We ran PBEsol on HSE06 geometries on Hf on Al's site next to Y on Al's site in wurtzite AlN [P63mc] (charge 0, spin 1/2, about C1 symmetry, nucleus: Al with 4 N at 1.87 to 1.89 Å, 3.18 Å from the atom with the most spin) and found that its quadrupole coupling eQVzz/h of ²⁷Al is 1.82 MHz and its net spin on the atom (in its Voronoi cell) is 0.007 electrons.

When the ligand transfer F* + In(CH3)3 → CH3* + InF(CH3)2, which hands CH3 to a top Zr atom (originally bonded to 6 F) on β-ZrF4(-111) (1.80 nm² cell) is calculated with r²SCAN+rVV10, the zero-point correction to the reaction energy (from the separated reactants to the separated products) is -0.04 eV.

We ran r²SCAN+rVV10 on the band of the bend of CH bonded to two C and O (mixed with the umbrella of CH3 bonded to C; 6 modes per cell) at the reacting site after the step O-H* + Hf(OiPr)4 → O-Hf(OiPr)3* + iPrOH on α-cristobalite SiO2(101) with 4.9 single silanols per nm² (1.6 nm² cell) (remark: such values missed their lab check in r2SCAN+rVV10; the product may have lower forms) and found that its harmonic wavenumber of the band's lowest mode is 1346 cm-1, its harmonic wavenumber of the band's highest mode is 1368 cm-1, its harmonic wavenumber (as seen by a field normal to the surface) is 1355 cm-1 and its harmonic wavenumber (as seen by a field parallel to the surface) is 1360 cm-1.

When H_i in low-density a-InGaZnO4 (ρ = 5.53 g/cm³) (mean value over the sites) is calculated with HISS + transition-state theory with r²SCAN prefactors (remark: a learned potential made the glass; not checked against measurements; in r2SCAN it would probably ionise first at some sites), the log10 of the lowest-barrier hop's rate per second (charge -1, H moves among the metals, at 100 °C) is 0.5, the log10 of the lowest-barrier hop's rate per second (charge -1, H moves among the metals, at 250 °C) is 4.1 and the log10 of the lowest-barrier hop's rate per second (charge -1, H moves among the metals, at 400 °C) is 6.0.

We ran RPBE//rev-vdW-DF2 on Ti(N(CH3)2)2Cl2 adsorbed on Si-terminated C54-TiSi2(111) precovered with 3.7 N(CH3)2 per nm² (periodic surface cell of 1.36 square nanometres) (remark: the same calculation in rev-vdW-DF2 missed its lab check on clean surfaces) and found that its adsorption energy (negative if bound) is 0.21 eV.

We ran r²SCAN on Ga-doped Zn2SnO4 (P4122), 6.25% Ga_Zn, 1.5×10²¹ cm⁻³ (periodically repeated neutral dopants, site with 6 O neighbors and point symmetry 2, r2SCAN lattice constants of the pristine host, no SOC) (remark: the same calculation in HSE06 missed its lab check; another form is close in energy, and other methods may prefer it) and found that its calculated change in the band gap (undoped host with as many electrons in jellium) is -0.021 eV, its rise of the absorption edge (undoped host with as many electrons in jellium) is 1.362 eV, its optical effective mass (undoped host with as many electrons in jellium) is 0.469 m_e and its unscreened plasma energy (undoped host with as many electrons in jellium) is 2.13 eV.

We ran RPBE on r²SCAN geometries on vacancy-assisted yttrium migration in copper (Cu) [Fm-3m] (substituting for Cu, as a complex with a vacant Cu site) (remark: the same calculation in r2SCAN missed its lab check on differences between solutes) and found that its activation energy of diffusion with equilibrium vacancies is 1.08 eV and its activation energy of diffusion at a fixed vacancy concentration is 0.12 eV.

When Mo(CH3)Cl3* + H* → MoCl3* + CH4* on Mo(111) is calculated with optB88-vdW//rev-vdW-DF2 (remark: this method puts whole depositions too far uphill), the reaction energy (each species adsorbed separately) is -0.35 eV.

When the reaction S-S + HBr → S-Br + H-S of one molecule with one S-S bond in a-GeS2 (one 2.05 Å S–S bond picked for a low transition state, attacked S bonded to 1 S and 1 Ge, leaving S bonded to 1 S and 1 Ge at 101° to the bond) is calculated with rev-vdW-DF2 on r²SCAN+rVV10 geometries (remark: the same calculation in r2SCAN+rVV10 missed its lab check on reaction energies; a learned potential made the glass), the reaction energy (from the free gas and the empty glass, negative if favourable) is -0.30 eV.

We ran LAK on r²SCAN geometries on a Zn atom (bonded to 4 O; 3.78 Å from the defect) at an O vacancy (charge +2; the missing O was bonded to 4 Zn; nearest metals Zn at 1.9 Å, Zn at 1.9 Å, Zn at 2.1 Å, Zn at 2.3 Å and Zn at 3.4 Å) in non-crystalline In-Zn oxide of metal composition In:Zn = 1:5 (remark: such values missed their lab check; a learned potential made the glass; includes a lasting rearrangement of the glass) and found that its quadrupole coupling C_Q of ⁶⁷Zn is 20.3 MHz.

When Cl loss from SiCl2* to give SiCl* and Cl* on the Si-terminated (110) facet of Mo3Si already carrying 11.8 O adatoms per nm² (periodic surface cell of 1.35 square nanometres) is calculated with harmonic transition-state theory on RPBE//rev-vdW-DF2 (remark: the surface itself rearranges; the layer rearranges into a higher form than its reference, and a lower one may exist; the layer has a lower arrangement that the search missed; the saddle has no imaginary mode on a rigid slab), the log10 of the forward rate constant in s⁻¹ (200 °C) is 5.7, the log10 of the forward rate constant in s⁻¹ (300 °C) is 6.8 and the log10 of the forward rate constant in s⁻¹ (400 °C) is 7.6.

When CH3CHO adsorbed on Ir(100) is calculated with rev-vdW-DF2 (remark: some starts fell apart, so it may be short-lived), the zero-point energy change on adsorption is 0.03 eV, the net Bader charge on the adsorbate is -0.35 e, the work function change on adsorption (one adsorbate per 1.19 nm²) is -0.33 eV and the highest harmonic wavenumber of the adsorbate is 3024 cm-1.

When the ligand transfer F* + Al(CH3)3 → CH3* + AlF(CH3)2, which hands CH3 to a top Hf atom (originally bonded to 5 F and 3 O; already with 1 CH3 in place of as many F) on fluorinated m-HfO2(-111) with 18.3 F/nm² (in-plane supercell area: 1.31 nm2) is calculated with r²SCAN+rVV10 (remark: not checked against measurements; a surface atom is also pulled from its site; the starting surface has a lower form; the surface is metastable, as it has a lower form), the reaction energy (from the separated reactants to the adsorbed products, before desorption) is -1.47 eV.

We ran r²SCAN+rVV10 on the reaction Ti-O + HF → Ti-F + H-O of one molecule with one Ti-O bond in a-SrTiO3 (at a representative 1.78 Å Ti–O bond, attacked Ti coordinated by 4 O, leaving O by 1 Ti and 3 Sr at 99°, 108° and 133° to the bond) (remark: a learned potential made the glass; other bonds change too; the molecule splits at another bond first; the attacked bond doesn't fully break) and found that its zero-point correction to the reaction energy (from the free gas and the empty glass) is 0.08 eV.

When a defect pair of an oxygen interstitial and a silicon atom occupying a zirconium lattice site in baddeleyite (zirconium dioxide) (charge -2, at a 3-fold site of O, C1 symmetry, local vibrational mode: the 2nd highest of 3) is calculated with r²SCAN (remark: its lab check passed, but had no case like this), the isotope shift of the harmonic wavenumber (³⁰Si in place of ²⁸Si at the defect's Si) is -8.6 cm-1.

When the reaction Rh(EtCp)(cod)* + O* → Rh(cyclo[C(CHCH3)CHCHCHCH])(cod)* + OH* on Rh(211) precovered with 7.9 O per nm² (1.78 nm² cell, cod: 1,5-cyclooctadiene) is calculated with RPBE//rev-vdW-DF2 (remark: the layer rearranges into a higher form than its reference, and a lower one may exist), the activation barrier from the separately adsorbed reactants is 2.58 eV.

When a complex of one oxygen vacancy and 2 fluorine atoms near the interface of HfSiO4 on Si(001) (0.4 Å into amorphous HfSiO4 from interface 1, the upper Si(001) face against HfSiO4) is calculated with HSE (remark: one site in one model; not checked against measurements), the passivation reaction energy (negative if exothermic) exchanging atoms with F2 molecules (Fermi level at mid-gap of Si) is -8.55 eV and the passivation reaction energy (negative if exothermic) from 2 HF, releasing H2 (Fermi level at mid-gap of Si) is -2.74 eV.

We ran CCSD(T)//ωB97X-D3(BJ) on the gas-phase dissociation Cu(O2CH)2 → Cu(O2CH) + O2CH (remark: not checked against measurements) and found that its bond dissociation energy at 0 K is 3.72 eV.

When Al(acac)(CH3)2 adsorbed on Al-terminated Ni2Al3(10-11) (acac: acetylacetonate) is calculated with detailed balance with unit sticking on rev-vdW-DF2 (remark: this method missed its lab check on binding energies), the log10 of the desorption rate constant in s⁻¹ (200 °C) is -8.3, the log10 of the desorption rate constant in s⁻¹ (300 °C) is -3.3 and the log10 of the desorption rate constant in s⁻¹ (400 °C) is 0.2.

We ran r²SCAN on C on Si's site next to vanadium (V, which isn't a vacancy) on Si's site in 4H-SiC [P63mc] (4H polytype, charge -1, C1 symmetry, local vibrational mode: the 2nd highest of 5 found about its light atoms, mostly of atoms other than the defect's C, in a phonon gap) (remark: its lab check passed, but had no case like this; the defect has a further local mode, which wasn't calculated) and found that its isotope shift of the harmonic wavenumber (¹³C in place of ¹²C at the defect's C) is -1.2 cm-1.

We ran HSE on diffusion of the Te_C-V_C complex in carbon (C) [Fd-3m] (path: the lowest for long-range travel, charge 0) (remark: depends on the cell's size; the same calculation in r2SCAN missed its lab check) and found that its lowest principal value of the saddle's elastic dipole less the ground state's orientation average (positive if it expands the crystal) is -39.5 eV, its middle principal value of the saddle's elastic dipole less the ground state's orientation average (positive if it expands the crystal) is 24.9 eV and its highest principal value of the saddle's elastic dipole less the ground state's orientation average (positive if it expands the crystal) is 41.7 eV.

When the gas-phase addition CrO2Cl2 + BCl3 → CrO(BCl2O)Cl3 is calculated with ωB97X-D3(BJ), the Hirshfeld charge on the Cr in the product is 0.68 e and the Hirshfeld charge on the B in the product is 0.21 e.

When a defect pair of a gallium vacancy and an aluminum atom occupying a gallium lattice site in wurtzite gallium nitride [P63mc] (charge -3, C1 symmetry, local vibrational mode: the 3rd highest of 5 found about its light atoms, in a phonon gap) is calculated with HSE06 at r²SCAN's lattice (remark: its lab check passed, but had no case like this), the harmonic wavenumber is 462 cm-1.

We ran r²SCAN on interstitial Ta in β-Si3N4 [P63/m] (net spin 2 μB at charge +1 and 1 μB at charge 0) and found that its mass-weighted displacement ΔQ between the charge states (+1/0) is 1.09 amu^½ Å and its largest displacement of an atom between the charge states (+1/0) is 0.08 Å.